Simulation summary

| crystal | case | theory | remark | effective correlation energy U (charge +3) [eV] |
|---|---|---|---|---|
| Ga vacancy near the pseudomorphic Al0.25Ga0.75N/GaN(0001) interface | 4.2 Å deep in GaN from interface 2, the N-polar (000-1) face of GaN in contact with Al0.25Ga0.75N, 4-fold N coordinated | TASK | one site in one model; the defect moves or rebonds away from this site; includes a wider rearrangement of the stack; the same calculation in HSE06 missed its lab check | 1.24 |